First-principles data

We ran PBEsol on a neutral Zn vacancy (V(Zn)) (site 1 of 3) in La2Zn4InGa3 in P-4m2, no. 115 (30-atom cell, chemical potentials of the pure elements) and found that its formation energy is 1.47 eV.

When the (11-20) GaAl3As3Sb surface in P3m1, no. 156 (film thickness 10.2 Å) is calculated with HISS, the calculated smallest direct gap is 2.064 eV.

We ran r²SCAN on a neutral Ge self-interstitial (Ge(i)) in YAlGe2O7 in C2, no. 5 (33-atom cell, chemical potentials of the pure elements) and found that its formation energy is 4.35 eV.

We ran LDA on CsNaMgO2 in C2/c and found that its volume is 15.9 Å³/atom.

We ran r2SCAN+D3(BJ) on InAlTe3 in R3m, no. 160 and found that its volume is 29.0 Å³/atom.

When a neutral Zn vacancy (V(Zn)) in MgSn2ZnO4 in Pm, no. 6 (periodic cell with 32 atoms) is calculated with r2SCAN+rVV10, the calculated widest gap near the Fermi level is 1.229 eV and the calculated gap between filled and empty levels is 0.325 eV.

When AgCu4 in I4/mmm, no. 139 is calculated with r²SCAN, the density of states within about 0.4 eV of the Fermi level is 0.271 states/eV per atom.

We ran r²SCAN on a substitutional Ta impurity at the Hf site (Ta(Hf)) (site 1 of 3) in Hf5N4 in R-3m, no. 166 (1 in every 20 substituted) (remark: doubtful: the average over energy may be far from the value at the Fermi level itself, and can even change the other way) and found that its density of states within about 0.4 eV of the Fermi level is 0.402 states/eV per atom.